First-principles data

According to HSE06, the (11-20) facet of La2Y3 (R-3m) (3.6 Å slab) (remark: doubtful: the cells may differ in a second way, such as a distortion that only some of them made, so their differences needn't come from the stated change) has a work function of 2.68 eV.
At the TM level, the (010) facet of AlHf2Nb (Cmcm) (4.9 Å slab) shows a work function of 3.49 eV.
At the SCAN+rVV10 level, the (001) facet of Al2Mo (Cmcm) (7.3 Å slab) shows a work function of 4.34 eV.
According to r2SCAN, the (001) surface of NbNiB2 (Pnma) (8.1 Å film) has a work function of 4.76 eV.
According to rVV10, an atomically thin sheet of NbS3SeW (P21/m) (2 layers thick) has a work function of 5.73 eV.
At the PBEsol level, a (110) slab of AlCuMnPt (thickness: approx. 11 Å) shows a work function of 4.69 eV.
At the HSE06 level, a (101) slab of Mg2PdSn2 (ca. 9 Å thick, in the ordered crystal's own setting, outermost Mg sites occupied by Zn) shows a work function of 4.12 eV.
At the PBEsol level, the (100) facet of Ge3LaPt (P2/m) (12.7 Å slab) shows a work function of 4.11 eV.
According to r2SCAN+rVV10+SOC, the (11-20) surface of CaAuAs (P-6m2) (19.5 Å film) has a work function of 3.93 eV.
According to r2SCAN+SOC, the (110) facet of AlMgPt2 (P4/mmm) (6.1 Å slab) has a work function of 4.45 eV.
At the PBEsol level, the (010) facet of CuGe2P3 (Cc) (5.7 Å slab) (remark: doubtful) shows a work function of 5.14 eV.
According to HSE06, a (101) slab of OSc2 (thickness of about 12 Å, with substitution of the outermost Sc by Lu) has a work function of 3.18 eV.
At the LDA level, the (11-20) facet of AuPdSbSn (P3m1) (4.2 Å slab) shows a work function of 4.38 eV.
According to r2SCAN+SOC, the (010) facet of N6Y5Zr (C2/m) (5.1 Å slab) has a work function of 2.27 eV.
At the HSE06 level, a (100) slab of PdPtZn4 (ca. 8 Å thick, in the ordered crystal's own setting, outermost Zn sites occupied by Mg) shows a work function of 3.08 eV.
According to PBEsol, a (11-20) slab of BiNiSn (ca. 8 Å thick, in the ordered crystal's own setting, outermost Sn sites occupied by In) has a work function of 4.42 eV.
At the r2SCAN level, the (001) facet of Ga2Mg5Rh4 (P-1) (14.9 Å slab) shows a work function of 4.37 eV.
At the r2SCAN level, the (101) facet of Mo3Nb2Ta (P4/mmm) (12.1 Å slab) shows a work function of 3.69 eV.
According to HSE06, the (10-10) facet of Ca4SnZn3 (R-3m) (7.5 Å slab) has a work function of 3.01 eV.
At the r2SCAN level, the (10-10) facet of Mg5Y (R32) (4.8 Å slab) shows a work function of 3.64 eV.
At the r2SCAN level, the (110) facet of AlMo2Ti (F-43m) (6.6 Å slab) shows a work function of 4.47 eV.
According to LDA, the (100) facet of NiP2Y (I-4m2) (5.7 Å slab) has a work function of 4.11 eV.
According to mBEEF, the (311) surface of RuRh3 (Pm-3m) (9.1 Å film) has a work function of 4.82 eV.
According to PBEsol, a (010) slab of Bi7La3 (thickness of about 13 Å, with substitution of the outermost Bi by Sn) has a work function of 3.37 eV.